According to ωB97X-D3(BJ), the ligand-exchange pathway from ZrCl4 + GeH4 to ZrHCl3 + GeH3Cl in the gas phase has a reaction entropy ΔSr (298 K, 1 bar) of 28.4 J/(mol K) and a zero-point energy correction to the reaction enthalpy of -0.8 kJ mol⁻¹.
According to ωB97X-D3(BJ), the reaction of TiH2F2 with H2 to form TiH3F and HF in the gas phase has a reaction entropy ΔSr (298 K, 1 bar) of 17.7 J/(mol K) and a zero-point energy correction to the reaction enthalpy of 6.1 kJ mol⁻¹.
At the ωB97X-D3(BJ) level, the gas-phase insertion SiH(N(CH3)2)3 + SiF2 → CH3N(CH3)Si(N(CH3)2)(SiHF2)N(CH3)CH3 shows a reaction entropy ΔSr (298 K, 1 bar) of -160.8 J/(mol K) and a zero-point energy correction to the reaction enthalpy of 6.7 kJ mol⁻¹.
According to ωB97X-D3(BJ), the gas-phase reaction HfCpCl3 + SiH(OSiH3)3 → HfHCpCl2 + SiCl(OSiH3)3 (second reactant: a molecular model of a hydride; surface modeled: silica) has a reaction entropy ΔSr (298 K, 1 bar) of 6.7 J/(mol K).
According to ωB97X-D3(BJ), the gas-phase reaction Ru(cyclo[CHCHCHCHN])(EtCp) + SiF(OSiH3)3 → Ru(cyclo[CHCHCHCHN])F + Si(OSiH3)3(cyclo[C(CH2CH3)CHCHCHCH]) (second reactant: a molecular model of a fluoride; surface modeled: silica) has a reaction entropy ΔSr (298 K, 1 bar) of 16.2 J/(mol K) and a zero-point energy correction to the reaction enthalpy of -5.9 kJ mol⁻¹.
At the ωB97X-D3(BJ) level, the gas-phase protolysis Ti(CH3O)3I + CH3OH → Ti(CH3O)4 + HI shows a reaction entropy ΔSr (298 K, 1 bar) of -9.0 J/(mol K) and a zero-point energy correction to the reaction enthalpy of -14.8 kJ mol⁻¹.
According to ωB97X-D3(BJ), the gas-phase ligand exchange MoF5 + Zn(C2H5)2 → Mo(C2H5)F4 + Zn(C2H5)F has a reaction entropy ΔSr (298 K, 1 bar) of -8.4 J/(mol K).
At the ωB97X-D3(BJ) level, the gas-phase abstraction Sc(Me-amd)Cp2 + CH3 → Sc(CH3NC(CH2)NCH3)Cp2 + CH4 (Me-amd: N,N'-dimethylacetamidinate) shows a reaction entropy ΔSr (298 K, 1 bar) of -18.2 J/(mol K) and a zero-point energy correction to the reaction enthalpy of 4.3 kJ mol⁻¹.
According to ωB97X-D3(BJ), the gas-phase ligand exchange NiCp(NO) + AlH3 → NiH(NO) + AlH2Cp (remark: spin-contaminated) has a reaction entropy ΔSr (298 K, 1 bar) of 52.7 J/(mol K) and a zero-point energy correction to the reaction enthalpy of -2.8 kJ mol⁻¹.
According to ωB97X-D3(BJ), the gas-phase abstraction Pt(CH3)3Cp + H → Pt(CH2)(CH3)2Cp + H2 has a reaction entropy ΔSr (298 K, 1 bar) of 23.2 J/(mol K).
At the ωB97X-D3(BJ) level, the reaction of Hf(NH2)Cl3 with NH3 to form Hf(NH2)2Cl2 and HCl in the gas phase shows a reaction entropy ΔSr (298 K, 1 bar) of -14.8 J/(mol K) and a zero-point energy correction to the reaction enthalpy of -10.1 kJ mol⁻¹.
At the ωB97X-D3(BJ) level, the gas-phase reaction Ru(cyclo[CHCHCHCHN])(EtCp) + SiH(OSiH3)3 → RuH(cyclo[CHCHCHCHN]) + Si(OSiH3)3(cyclo[C(CH2CH3)CHCHCHCH]) (second reactant: a molecular model of a hydride; surface modeled: silica) shows a reaction entropy ΔSr (298 K, 1 bar) of 15.1 J/(mol K) and a zero-point energy correction to the reaction enthalpy of -8.9 kJ mol⁻¹.